DFT results

compound & symmetry & system & functional & remark & result \\
\hline
orthorhombic HfTa2W3 & Amm2 & in the unit cell of TiTa2W3 & r²SCAN & - & average DOS within approximately ±0.2 eV of the Fermi level 0.811 states/eV per atom; Drude plasma energy ħω_p averaged over directions 6.756 eV; orientation-averaged ρλ product 6.897 10⁻¹⁶ Ω m² \\
trigonal Ni2Ga2Sn & P-3m1 & - & r²SCAN & - & average DOS within approximately ±0.2 eV of the Fermi level 0.242 states/eV per atom \\
tetragonal PdNi8 & I4/mmm & - & HSE06 & doubtful: the cell isn't fully relaxed & average DOS within approximately ±0.2 eV of the Fermi level 0.359 states/eV per atom; electron spin polarization in an energy window around EF -47.34 %; largest local magnetic moment (spin contribution) 1.054 Bohr magnetons \\
trigonal BaPdPO6 & P312 & - & rMS-RPBEl & - & average DOS within approximately ±0.2 eV of the Fermi level 0.554 states/eV per atom \\
anti-ThCr2Si2-type Gd2BiO2 & - & -2% equibiaxial strain in (001) & GGA-PBEsol & - & average DOS within approximately ±0.2 eV of the Fermi level 0.135 states/eV per atom; electron spin polarization in an energy window around EF -11.96 %; largest local magnetic moment (spin contribution) 6.823 Bohr magnetons; strain-induced change in total energy 9.103 meV atom⁻¹; average of the two in-plane principal stresses (tension taken as positive) -3.711 GPa \\
orthorhombic PtBiTe & Pmn2_1 & in the unit cell of PtSbTe & HISS & - & average DOS within approximately ±0.2 eV of the Fermi level 0.397 states/eV per atom \\
tetragonal Pd2AgAl & P4/mmm & - & r²SCAN & - & average DOS within approximately ±0.2 eV of the Fermi level 0.278 states/eV per atom; mean magnitude of the group velocity on the Fermi surface 8.965 10⁵ m/s; isotropic shear modulus μ (Hill approximation) 52.48 GPa; Young's modulus (Voigt–Reuss–Hill average) 140.8 GPa; C11 217.4 GPa; C12 103.2 GPa \\
tetragonal TiTaPtAl5 & P4/mmm & - & LDA & - & average DOS within approximately ±0.2 eV of the Fermi level 0.749 states/eV per atom \\
hexagonal ordered MoAs0.4P0.6 & P-6m2 & in the unit cell of Ta5As2P3 & GGA-PBEsol & - & average DOS within approximately ±0.2 eV of the Fermi level 0.507 states/eV per atom \\
NiAs-type AlAs & P63/mmc & - & SCAN & - & average DOS within approximately ±0.2 eV of the Fermi level 0.163 states/eV per atom; mean magnitude of the group velocity on the Fermi surface 7.405 10⁵ m/s; energy difference ΔE with respect to the zincblende phase 303.9 meV atom⁻¹ \\
Ag2Cu3Al2 & C2/m & -3% uniaxial strain along [001], other dimensions held & HSE06 & - & average DOS within approximately ±0.2 eV of the Fermi level 0.232 states/eV per atom; strain-induced change in total energy 7.227 meV atom⁻¹; stress along the uniaxial loading direction (positive for tension) -5.700 GPa \\
hexagonal CaAu3SnGe & P-6m2 & - & HSE06 & - & average DOS within approximately ±0.2 eV of the Fermi level 0.371 states/eV per atom; C11 59.41 GPa; C12 86.03 GPa; C13 61.92 GPa; C33 149.5 GPa; C44 -4.38 GPa \\
GaAlBi2 & R3m & - & WC & - & average DOS within approximately ±0.2 eV of the Fermi level 0.048 states/eV per atom \\
monoclinic ordered Ta0.5Nb0.5WC & Pm & - & r²SCAN & - & average DOS within approximately ±0.2 eV of the Fermi level 0.380 states/eV per atom; Drude plasma energy ħω_p averaged over directions 5.577 eV; orientation-averaged ρλ product 10.79 10⁻¹⁶ Ω m² \\
CaTi2Pt2 & I4/mmm & on the lattice of CaZr2Pt2 & HSE06 & - & average DOS within approximately ±0.2 eV of the Fermi level 0.467 states/eV per atom \\
1T-PdSe2 & - & - & LDA & - & average DOS within approximately ±0.2 eV of the Fermi level 0.415 states/eV per atom; mean magnitude of the group velocity on the Fermi surface 5.118 10⁵ m/s \\
orthorhombic NiCuIn & Imma & - & HSE06 & - & average DOS within approximately ±0.2 eV of the Fermi level 0.290 states/eV per atom \\
TaVGe & P-62m & - & GGA-PBEsol & - & average DOS within approximately ±0.2 eV of the Fermi level 0.786 states/eV per atom; electron spin polarization in an energy window around EF -28.77 %; isotropic shear modulus μ (Hill approximation) 90.81 GPa; Young's modulus (Voigt–Reuss–Hill average) 236.7 GPa; largest local magnetic moment (spin contribution) 0.852 Bohr magnetons; structural energy difference relative to the P4/nmm form 35.11 meV atom⁻¹ \\
TiHfSSe3 & P3m1 & - & GGA-PBEsol & - & average DOS within approximately ±0.2 eV of the Fermi level 0.168 states/eV per atom \\
tetragonal Bi2AsN & P4/mmm & - & optB88-vdW & - & average DOS within approximately ±0.2 eV of the Fermi level 0.213 states/eV per atom \\
orthorhombic CaLaRhCo & Amm2 & - & optB88-vdW & - & average DOS within approximately ±0.2 eV of the Fermi level 0.842 states/eV per atom; mean magnitude of the group velocity on the Fermi surface 1.993 10⁵ m/s; electron spin polarization in an energy window around EF -34.34 %; largest local magnetic moment (spin contribution) 0.600 Bohr magnetons \\
rhombohedral ordered Ge0.25Si0.75 & R-3 & under uniaxial strain of +1% in the [0001] direction & optB86b-vdW & - & average DOS within approximately ±0.2 eV of the Fermi level 0.093 states/eV per atom \\
tetragonal VAu3 & P4/nmm & - & GGA-PBEsol & - & average DOS within approximately ±0.2 eV of the Fermi level 0.735 states/eV per atom \\
V2Sn & I4/mmm & -2% biaxial strain in the (100) plane & HSE06 & - & average DOS within approximately ±0.2 eV of the Fermi level 0.409 states/eV per atom; mean magnitude of the group velocity on the Fermi surface 4.712 10⁵ m/s; strain-induced change in total energy 8.677 meV atom⁻¹; average of the two in-plane principal stresses (tension taken as positive) -5.057 GPa \\
ZrRh2Cu & Fm-3m & on the lattice of NbRh2Cu & GGA-PBEsol & - & average DOS within approximately ±0.2 eV of the Fermi level 0.883 states/eV per atom; mean magnitude of the group velocity on the Fermi surface 2.608 10⁵ m/s; Drude plasma energy ħω_p averaged over directions 4.106 eV; orientation-averaged ρλ product 10.07 10⁻¹⁶ Ω m² \\
Sc2S & P-3m1 & - & revTPSS & - & average DOS within approximately ±0.2 eV of the Fermi level 1.006 states/eV per atom; mean magnitude of the group velocity on the Fermi surface 2.130 10⁵ m/s \\
Ti2Sn & P63/mmc & - & vdW-DF3-opt2 & doubtful: the average over energy may be far from the value at the Fermi level itself, and can even change the other way & average DOS within approximately ±0.2 eV of the Fermi level 0.622 states/eV per atom \\
LaYCu2Al6 & Amm2 & - & GGA-PBEsol & - & average DOS within approximately ±0.2 eV of the Fermi level 0.260 states/eV per atom \\
rhombohedral ordered Ga1.5Al0.5NSb & R3m & - & LDA & - & average DOS within approximately ±0.2 eV of the Fermi level 0.309 states/eV per atom \\
rhombohedral HfTi2Se6 & R-3 & - & r2SCAN+D3(BJ) & - & average DOS within approximately ±0.2 eV of the Fermi level 0.119 states/eV per atom \\
tetragonal VMnGa & I4mm & under uniaxial strain of -0.75% in the [001] direction & LAK & - & average DOS within approximately ±0.2 eV of the Fermi level 0.915 states/eV per atom; mean magnitude of the group velocity on the Fermi surface 2.563 10⁵ m/s; strain-induced change in total energy 0.503 meV atom⁻¹; stress along the uniaxial loading direction (positive for tension) -1.334 GPa \\
hexagonal WGe2 & P6_222 & - & TASK & - & average DOS within approximately ±0.2 eV of the Fermi level 0.187 states/eV per atom \\